TiN(111), with a full layer of O in the places of the next N, and H on one O in three, carrying the product of Ru(chd)(CO)3 → Ru(chd)(CO)2* + CO, reaction Ru(chd)(CO)2* + H2 → RuH(chd)(CO)2* + H* (with that H on an atom that held the fragment), 0.93 nm² surface unit cell, gas-phase pressure of 10 Pa by transition-state theory on r2SCAN+rVV10 (remark: not checked against measurements; with estimated vibrations) => log10 of the forward prefactor in s⁻¹ at 250 °C, with the adsorbed state as the initial state 10.6, decadic logarithm of the rate coefficient in s⁻¹ for reaction out of the adsorbed state at 250 °C 4.4
Cl-passivated Si(100)-2×1 with each dimer atom bonded to one Cl, reaction Hf(NEtMe)4 → Hf(NEtMe)3* + NEtMe* (opening one of the surface's Si-Si bonds; Hf(NEtMe)4 = tetrakis(ethylmethylamido)hafnium), 1.18 nm² surface unit cell, gas-phase pressure of 10 Pa by transition-state theory on r2SCAN+rVV10 (remark: this method missed its lab check on sticking probabilities; a higher saddle may lie on the way; a lower path may exist; an electron probably moves on adsorption; crowded by its periodic images; with estimated vibrations) => log10 of the forward prefactor in s⁻¹ at 250 °C, with the adsorbed state as the initial state 8.7, decadic logarithm of the rate coefficient in s⁻¹ for reaction out of the adsorbed state at 250 °C -22.7
clean (0001) surface of cobalt, reaction Hf(MeCp)2Me2 → Hf(MeCp)2Me* + Me* (Hf(MeCp)2Me2 = dimethylbis(methylcyclopentadienyl)hafnium), 1.47 nm² surface unit cell, gas-phase pressure of 10 Pa by transition-state theory on r2SCAN+rVV10 (remark: this method missed its lab check on sticking probabilities; a higher saddle may lie on the way; the saddle may be that of another motion) => log10 of the forward prefactor in s⁻¹ at 250 °C, with the adsorbed state as the initial state 13.3
a-SiO2 with an OH site density of 4.1 sites/nm², reaction O-[C3H9Si]* + Y(MeCp)3 → O-Y(MeCp)2* + [C3H9Si]MeCp (Y(MeCp)3 = tris(methylcyclopentadienyl)yttrium) at a full inhibitor layer of (dimethylamino)trimethylsilane (bound by SiMe3(NMe2) + H* → SiC3H9* + C2H7N; 2.8 per nm²), less one molecule per cell,, 1.45 nm² surface unit cell, gas-phase pressure of 10 Pa by transition-state theory on r2SCAN+rVV10 (remark: not checked against measurements; a higher saddle may lie on the way; from a constrained structure, not a true saddle; one patch of a glass that a learned potential made; the slab has a lower form; with estimated vibrations) => log10 of the forward prefactor in s⁻¹ at 250 °C, with the adsorbed state as the initial state 11.1, decadic logarithm of the rate coefficient in s⁻¹ for reaction out of the adsorbed state at 250 °C -21.5
clean (110) surface of tungsten, reaction HfCp(OMe)3 → Hf(C5H5)(OMe)2* + OMe* (HfCp(OMe)3 = (cyclopentadienyl)trimethoxohafnium) at a full inhibitor layer of aniline (bound by aniline → C6H6N* + ½ H2; 2.7 per nm²), 1.48 nm² surface unit cell, gas-phase pressure of 10 Pa by transition-state theory on r2SCAN+rVV10 (remark: not checked against measurements; from a constrained structure, not a true saddle; with estimated vibrations) => log10 of the forward prefactor in s⁻¹ at 250 °C, with the adsorbed state as the initial state 8.2, decadic logarithm of the rate coefficient in s⁻¹ for reaction out of the adsorbed state at 250 °C -20.9
a-Si3N4 with an areal density of 4.3 per nm² for NH2 and 4.3 per nm² for NH, reaction N-[C6H12BO2]* + Hf(NMe2)4 → N-Hf(NMe2)3* + [C6H12BO2]NMe2 (Hf(NMe2)4 = tetrakis(dimethylamido)hafnium) at a full inhibitor layer of pinacolborane (bound by HBpin + H* → BC6H12O2* + H2; 1.7 per nm²), less one molecule per cell,, 1.16 nm² surface unit cell, gas-phase pressure of 10 Pa by transition-state theory on r2SCAN+rVV10 (remark: not checked against measurements; crowded by its periodic images; its edge-sharing tetrahedra may be unusually reactive; one patch of a glass that a learned potential made; the slab has a lower form; with estimated vibrations) => log10 of the forward prefactor in s⁻¹ at 250 °C, with the adsorbed state as the initial state 13.1, decadic logarithm of the rate coefficient in s⁻¹ for reaction out of the adsorbed state at 250 °C -10.3
amorphous MoO3 with 4.1 OH/nm² (model of the native oxide on Mo), reaction Ru(tmm)(CO)3 → Ru(tmm)(CO)2* + CO (Ru(tmm)(CO)3 = tricarbonyl(trimethylenemethane)ruthenium) at a full inhibitor layer of acetic acid (bound by AcOH + OH* → C2H3O2* + H2O; 4.1 per nm²), less one molecule per cell,, 1.46 nm² surface unit cell, gas-phase pressure of 10 Pa by transition-state theory on r2SCAN+rVV10 (remark: not checked against measurements; a structure isn't fully relaxed; from a constrained structure, not a true saddle; one patch of a glass that a learned potential made; the reference layer relaxed to a lower form; with estimated vibrations) => log10 of the forward prefactor in s⁻¹ at 250 °C, with the adsorbed state as the initial state 14.0, decadic logarithm of the rate coefficient in s⁻¹ for reaction out of the adsorbed state at 250 °C -2.9
Cu2O(100) with 5.6 bridging OH per nm² (a model of copper's native oxide), carrying the product of O-H* + Mo(NtBu)2(NMe2)2 → O-Mo(NtBu)2(NMe2)* + HNMe2, reaction Mo(NtBu)2(NMe2)* + H2 → MoH(NtBu)(NHtBu)(NMe2)*, 1.43 nm² surface unit cell, gas-phase pressure of 10 Pa by transition-state theory on r2SCAN+rVV10 (remark: not checked against measurements; a higher saddle may lie on the way; with estimated vibrations) => log10 of the forward prefactor in s⁻¹ at 250 °C, with the adsorbed state as the initial state 10.6, decadic logarithm of the rate coefficient in s⁻¹ for reaction out of the adsorbed state at 250 °C 4.1
Co native oxide surface model: wurtzite CoO(0001), 5.7 OH/nm², all bridging, reaction MoO2Cl2 → MoO2Cl* + Cl* at a full inhibitor layer of aniline (bound by aniline + OH* → C6H6N* + H2O; 3.6 per nm²), 1.40 nm² surface unit cell, gas-phase pressure of 10 Pa by transition-state theory on r2SCAN+rVV10 (remark: not checked against measurements; a higher saddle may lie on the way; from a constrained structure, not a true saddle; with estimated vibrations) => log10 of the forward prefactor in s⁻¹ at 400 °C, with the adsorbed state as the initial state 13.4, decadic logarithm of the rate coefficient in s⁻¹ for reaction out of the adsorbed state at 400 °C 12.0
clean (0001) surface of ruthenium, reaction [C5H14NSi]* + HfCp2Me2 → Me* + [C5H14NSi]Hf(C5H5)2Me* (HfCp2Me2 = bis(cyclopentadienyl)dimethylhafnium) at a full inhibitor layer of (dimethylamino)trimethylsilane (bound by SiMe3(NMe2) → SiC5H14N* + ½ H2; 1.9 per nm²), 1.57 nm² surface unit cell, gas-phase pressure of 10 Pa by transition-state theory on r2SCAN+rVV10 (remark: not checked against measurements; from a constrained structure, not a true saddle; with estimated vibrations) => log10 of the forward prefactor in s⁻¹ at 250 °C, with the adsorbed state as the initial state 10.6, decadic logarithm of the rate coefficient in s⁻¹ for reaction out of the adsorbed state at 250 °C 0.6
native-oxide model for ruthenium consisting of a disordered RuO2 layer on Ru(0001) with 3.8 OH per square nanometre, reaction [C5H7O2]* + Ru(EtCp)2 → EtCp* + [C5H7O2]Ru(EtCp)* (Ru(EtCp)2 = bis(ethylcyclopentadienyl)ruthenium) at a full inhibitor layer of acetylacetone (enol) (bound by Hacac + OH* → C5H7O2* + H2O; 2.5 per nm²), less one molecule per cell,, 1.57 nm² surface unit cell, gas-phase pressure of 10 Pa by transition-state theory on r2SCAN+rVV10 (remark: not checked against measurements; from a constrained structure, not a true saddle; its electronic state is in doubt; one patch of a glass that a learned potential made; with estimated vibrations) => log10 of the forward prefactor in s⁻¹ at 250 °C, with the adsorbed state as the initial state 13.5, decadic logarithm of the rate coefficient in s⁻¹ for reaction out of the adsorbed state at 250 °C -24.1
amorphous HfO2 with 6.7 OH per nm², reaction Hf(NEtMe)4 → HfC12H32N4(H)* (in which the surface's O-H bond parts, with what it took from the surface in brackets; Hf(NEtMe)4 = tetrakis(ethylmethylamido)hafnium), 1.19 nm² cell, gas at 10 Pa by transition-state theory on r2SCAN+rVV10 (remark: this method missed its lab check on sticking probabilities; crowded by its periodic images; includes a rearrangement of the surface; one patch of a glass that a learned potential made; with estimated vibrations) => log10 of the forward prefactor in s⁻¹ at 250 °C, with the adsorbed state as the initial state 12.3, decadic logarithm of the rate coefficient in s⁻¹ for reaction out of the adsorbed state at 250 °C 7.3
0.50 ML O/Mo(110) in the (2×1) phase (3-fold hollow sites), reaction [C2H6N]* + Ru(EtCp)2 → EtCp* + [C2H6N]Ru(EtCp) (Ru(EtCp)2 = bis(ethylcyclopentadienyl)ruthenium) at a full inhibitor layer of (dimethylamino)trimethylsilane (bound by SiMe3(NMe2) → SiC3H9* + C2H6N*; 1.1 per nm²), 1.82 nm² surface unit cell, gas-phase pressure of 10 Pa by transition-state theory on r2SCAN+rVV10 (remark: not checked against measurements; a structure isn't fully relaxed; from a constrained structure, not a true saddle; the products lie above the transition state; with estimated vibrations) => log10 of the forward prefactor in s⁻¹ at 250 °C, with the adsorbed state as the initial state 13.5, decadic logarithm of the rate coefficient in s⁻¹ for reaction out of the adsorbed state at 250 °C -17.5
bare NiSi(010), in the setting Pnma, whose b is the shortest axis, reaction MoO2Cl2 → MoOCl2* + O*, 1.13 nm² cell, gas at 10 Pa by transition-state theory on r2SCAN+rVV10 (remark: this method missed its lab check on sticking probabilities; a structure isn't fully relaxed; includes a rearrangement of the surface; other bonds change too; the adsorbed molecule has a nearly broken bond; the slab has a lower form) => log10 of the forward prefactor in s⁻¹ at 250 °C, with the adsorbed state as the initial state 12.5, decadic logarithm of the rate coefficient in s⁻¹ for reaction out of the adsorbed state at 250 °C -2.2
a-Al2O3 with an OH site density of 7.2 sites/nm², reaction Si2H6 → SiH2(SiH3)* + H* (with one of the surface's OH pulled off it and onto the Si, so that the unit has no bond to the surface), 1.11 nm² surface unit cell, gas-phase pressure of 10 Pa by transition-state theory on r2SCAN+rVV10 (remark: this method missed its lab check on sticking probabilities; a lower path may exist; includes a surface proton's move; one patch of a glass that a learned potential made; the saddle may be that of another motion; the slab has a lower form; with estimated vibrations) => log10 of the forward prefactor in s⁻¹ at 250 °C, with the adsorbed state as the initial state 11.6, decadic logarithm of the rate coefficient in s⁻¹ for reaction out of the adsorbed state at 250 °C -1.1
clean (111) surface of rhodium, reaction Hf(NMe2)4 → C8H23HfN4* + H* (by C-H scission; Hf(NMe2)4 = tetrakis(dimethylamido)hafnium) at a full inhibitor layer of butanethiol (bound by BuSH → C4H9S* + ½ H2; 7.0 per nm²), 0.99 nm² surface unit cell, gas-phase pressure of 10 Pa by transition-state theory on r2SCAN+rVV10 (remark: not checked against measurements; a surface atom is drawn up, over an unknown barrier; from a constrained structure, not a true saddle; r2SCAN+rVV10's magnetism here may be an artefact; with estimated vibrations) => log10 of the forward prefactor in s⁻¹ at 250 °C, with the adsorbed state as the initial state 8.5, decadic logarithm of the rate coefficient in s⁻¹ for reaction out of the adsorbed state at 250 °C -61.0